Calculated properties

formula & symmetry & system & functional & remark & isotropic component of the aluminum-27 hyperfine interaction [MHz] & ²⁷Al dipolar hyperfine coupling b (A$_{∥}$ = a$_{iso}$ + 2b) [MHz] \\
\hline
α-Al$_{2}$O$_{3}$ & - & Zr$_{Al}$–Ge$_{Al}$ center, charge +1, spin 1/2, about C3 symmetry, nucleus: Al with 6 O at 1.83 to 1.98 Å, 3.41 Å from the atom with the most spin, mean of 3 alike & DD-PBE0 on HSE06 geometries & this charge is never the stable one; the isotropic part lacks core polarization & 3.96 & 0.61 \\
wurtzite AlN & - & Ti$_{Al}$–Si$_{Al}$ center, charge 0, spin 1, about C1 symmetry, nucleus: Al with 4 N at 1.83 to 1.91 Å, 3.14 Å from the atom with the most spin & PBEsol on HSE06 geometries & the isotropic part lacks core polarization & 6.46 & 0.57 \\
hexagonal GaN & - & Zn$_{Ga}$–Al$_{Ga}$ center, charge 0, spin 1/2, about C1 symmetry, nucleus: Al with 4 N at 1.86 to 1.91 Å, part of the defect, 3.83 Å from the atom with the most spin & HSE & the isotropic part lacks core polarization & -2.37 & 0.25 \\
HfZrO4 & Pc & Al on Zr's site next to Ta on Hf's site, polar orthorhombic phase, Hf and Zr in alternate (001) planes, charge -1, spin 1/2, about C1 symmetry, nucleus: Al with 5 O at 1.82 to 2.06 Å, part of the defect, 3.86 Å from the atom with the most spin & PBEsol on HSE06 geometries & the isotropic part lacks core polarization & 0.03 & 0.26 \\